{"formula": "free-standing (101)-oriented anatase TiO2 film (I41/amd, 6 cation layers thick)", "case": "2×1 cell, bare, doped with 1 Be for Ti and 1 O vacancy per 39 Å² cell, dopants in the second cation layer", "xc": "r2SCAN+rVV10", "remark": "not checked against measurements; the k-mesh can miss a band edge", "ionisation energy (face near the dopants) [eV]": 7.96, "ionisation energy (far face) [eV]": 7.38, "electron affinity (face near the dopants) [eV]": 5.59, "electron affinity (far face) [eV]": 5.01, "theoretical band gap (counting any surface states) [eV]": 2.4}
{"formula": "freestanding (-111)-oriented monoclinic Hf0.5Zr0.5O2 (P21/c) thin film with a thickness of 6 cation layers", "case": "Hf and Zr in alternate planes, with 2 H2O taken up on each face per 44 Å² cell", "xc": "one-shot HSE06 on r2SCAN+rVV10 orbitals and geometries", "remark": "not checked against measurements; sensitive to the arrangement of H; the k-mesh can miss a band edge", "ionisation energy (face with the higher vacuum level) [eV]": 7.32, "ionisation energy (face with the lower vacuum level) [eV]": 7.28, "electron affinity (face with the higher vacuum level) [eV]": 1.82, "electron affinity (face with the lower vacuum level) [eV]": 1.78, "theoretical band gap (counting any surface states) [eV]": 5.5}
{"formula": "freestanding (010)-oriented HfO2 thin film 2 cation layers thick, cut from the ferroelectric orthorhombic Pca2_1 phase", "case": "polar axis c, with 2 × (O replaced by 2 F) on each face per 26 Å² cell", "xc": "one-shot HSE06 on r2SCAN+rVV10 orbitals and geometries", "remark": "this method missed its lab check; it may have no barrier to the lower form; only metastable; the k-mesh can miss a band edge", "ionisation energy (from the bulk band edge, mean of both faces) [eV]": 10.78}
{"formula": "freestanding (-111)-oriented monoclinic HfO2 (P21/c) thin film with a thickness of 6 cation layers", "case": "with 2 H2O taken up on each face, doped with 2 Al for Hf and 1 O vacancy per 44 Å² cell, dopants in the middle layers", "xc": "r2SCAN+rVV10", "remark": "not checked against measurements; sensitive to the arrangement of H; the k-mesh can miss a band edge", "ionisation energy (face with the higher vacuum level) [eV]": 6.45, "ionisation energy (face with the lower vacuum level) [eV]": 6.42, "electron affinity (face with the higher vacuum level) [eV]": 1.96, "electron affinity (face with the lower vacuum level) [eV]": 1.92, "theoretical band gap (counting any surface states) [eV]": 4.5}
{"formula": "P-3m1 hexagonal La2O3 (01-11) film, free-standing, 6 cation layers", "case": "indexed on a 3.9 × 3.9 × 6.1 Å cell, 2×1 cell, with 1 × (3 O replaced by 2 N) on each face per 55 Å² cell", "xc": "r2SCAN+rVV10", "remark": "the same calculation in HSE06 missed its lab check; the k-mesh can miss a band edge", "ionisation energy (from the bulk band edge, mean of both faces) [eV]": 4.47}
{"formula": "freestanding (-111)-oriented monoclinic Hf0.5Zr0.5O2 (P21/c) thin film with a thickness of 6 cation layers", "case": "Hf and Zr in alternate planes, with 2 H2O taken up on each face, doped with 1 Si for Hf per 44 Å² cell, dopants in the middle layers", "xc": "one-shot HSE06 on r2SCAN+rVV10 orbitals and geometries", "remark": "not checked against measurements; sensitive to the arrangement of H; the k-mesh can miss a band edge", "ionisation energy (face with the higher vacuum level before doping) [eV]": 6.90, "ionisation energy (face with the lower vacuum level before doping) [eV]": 7.34, "electron affinity (face with the higher vacuum level before doping) [eV]": 1.63, "electron affinity (face with the lower vacuum level before doping) [eV]": 2.08, "theoretical band gap (counting any surface states) [eV]": 5.3}
{"formula": "a free-standing (100) film of 6 cation layers cut from rutile (P42/mnm) SnO2", "case": "2×1 cell, with 3 HF taken up on each face per 30 Å² cell", "xc": "one-shot HSE06 on r2SCAN+rVV10 orbitals and geometries", "remark": "this method missed its lab check; some molecules are loosely bound and turn easily; sensitive to the arrangement of H; the k-mesh can miss a band edge", "ionisation energy (from the bulk band edge, mean of both faces) [eV]": 9.65}
{"formula": "isolated ZnO(100) slab of 8 cation planes built from the B1 (Fm-3m) phase", "case": "2×2 cell, with 2 HF taken up on each face per 36 Å² cell", "xc": "one-shot HSE06 on r2SCAN+rVV10 orbitals and geometries", "remark": "not checked against measurements; sensitive to the arrangement of H; the k-mesh can miss a band edge", "ionisation energy (mean of both faces) [eV]": 5.34, "electron affinity (mean of both faces) [eV]": 2.59, "theoretical band gap (counting any surface states) [eV]": 2.8}
{"formula": "a free-standing (001) film of 6 cation layers cut from polar orthorhombic (Pca21) ZrO2", "case": "polar axis c, 1×2 cell, with 2 × (OH⁻ added on the positive face and H⁺ added on the negative face), doped with 2 La for Zr and 1 O vacancy per 53 Å² cell, dopants in the middle layers", "xc": "r2SCAN+rVV10", "remark": "not checked against measurements; the doped film is only metastable; sensitive to the arrangement of H; the k-mesh can miss a band edge", "ionisation energy (polarization's positive face) [eV]": 6.46, "ionisation energy (polarization's negative face) [eV]": 7.01, "electron affinity (polarization's positive face) [eV]": 2.54, "electron affinity (polarization's negative face) [eV]": 3.09, "theoretical band gap (counting any surface states) [eV]": 3.9}
{"formula": "freestanding (-111)-oriented monoclinic Hf0.5Zr0.5O2 (P21/c) thin film with a thickness of 6 cation layers", "case": "Hf and Zr in alternate planes, bare, doped with 1 La for Hf and 1 F for O per 44 Å² cell, dopants in the middle layers", "xc": "r2SCAN+rVV10", "remark": "not checked against measurements; the k-mesh can miss a band edge", "ionisation energy (face with the higher vacuum level) [eV]": 6.83, "ionisation energy (face with the lower vacuum level) [eV]": 6.47, "electron affinity (face with the higher vacuum level) [eV]": 3.19, "electron affinity (face with the lower vacuum level) [eV]": 2.83, "theoretical band gap (counting any surface states) [eV]": 3.6}